compound; symmetry; case; functional; result
rhombohedral Ti5CN4; R-3m, rhombohedral; ε_biax = +2% in the (0001) plane, all other strains zero; PBEsol; "mean distance to the nearest neighbour 2.133 Å; shortest distance from N to its first shell of neighbours 2.129 Å; longest distance from N to its first shell of neighbours 2.164 Å"
trigonal SnSi5; P3m1, trigonal; -; r2SCAN; energy of formation 0.11 eV per atom